First-principles data

HISS predicts that Al-site In (site 2 of 3) in RuCo2Ni3Al6 [P2/m] (4.17% In) has a density of states N(E) averaged over approximately E_F ± 0.4 eV of 0.235 states/eV per atom, a DOS spin polarization near E_F of 3.74 %, a M_tot per cell of 10.21 μB and a largest atomic spin magnetic moment of 1.486 μB. DFT-r2SCAN predicts that the (110) surface of Ni3ZnAl2 [P4/mmm] (8.1 Å film) has a calculated E_g of 0.00 eV. DFT-r2SCAN predicts that O substituting for C in Ti3AlC2 [P63/mmc] (1 in 16) has a density of states N(E) averaged over approximately E_F ± 0.4 eV of 0.313 states/eV per atom. DFT-HSE06 gives the (010) surface of Ru2PtAl3 [Cmmm] (12.6 Å film) a density of states N(E) averaged over approximately E_F ± 0.2 eV of 0.218 states/eV per atom. DFT-r2SCAN predicts that Zn3PBrI2 [Pm] has a lattice parameter along the a axis of 6.881 Å, a b-axis lattice constant of 4.089 Å and a cell parameter along the c axis of 7.105 Å. mBEEF gives In-site Zn in InAl5P3Sb3 [P3m1] (1 in 4) (remark: doubtful: it includes the strain energy of another functional's geometry) a substitution energy E_sub of -0.52 eV. DFT-HSE06 predicts that ScAgSe2 [P212121] has an average volume per atom of 22.4 Å3/atom. DFT-PBEsol predicts that Hf2Nb2Ti3C7 [R-3m] has a density of states N(E) averaged over approximately E_F ± 0.4 eV of 0.225 states/eV per atom, a shear modulus (VRH average) of 201.9 GPa, a modulus of elasticity (Hill average) of 486.1 GPa, an elastic stiffness c11 of 538.1 GPa, an elastic stiffness c12 of 135.1 GPa and an elastic stiffness c13 of 149.5 GPa. DFT-HSE06 predicts that the (10-11) surface of W6Ag [R-3] (7.8 Å film) has a workfunction of 4.29 eV. DFT-PBEsol gives the (010) surface of Sc6SbSe5 [C2/m] (17.4 Å film) a density of states N(E) averaged over approximately E_F ± 0.2 eV of 0.538 states/eV per atom. rev-vdW-DF2 predicts that Ru3Ge [P63/mmc] (remark: doubtful: the average over energy may be far from the value at the Fermi level itself, and can even change the other way) has a density of states N(E) averaged over approximately E_F ± 0.4 eV of 1.354 states/eV per atom. DFT-r2SCAN predicts that Cs2BeO2 [C2/m] has a calculated minimum direct band gap of 3.063 eV.